DFT results

We ran HSE06+D3 on chalcopyrite CuGaTe$_2$ (I$\bar{4}$2d) and found that its theoretical least direct gap is 1.58 eV, its theoretical band gap with spin-orbit coupling is 1.33 eV, its density is 6.15 g/cm³ and its energy above competing phases is -46 meV/atom. Experiment gives it a band gap of 1.24 eV (chalcopyrite), a band gap of 1.23 eV (chalcopyrite) and a density of 5.99 g/cm³ (chalcopyrite).